1. germanium (100)-(2×1) with a single hydrogen on each dimer atom, etch step H(g) → H (on its neighbour Ge), with the surface's Ge-Ge parted (the first reaction of H• near the Ge-Ge back bond of (*Ge)2(*GeH)GeH), lateral cell area of 1.28 nm²: RPBE//r2SCAN+rVV10 (remark: not checked against measurements) reaction energy (from the separated reactants to the product) -0.95 eV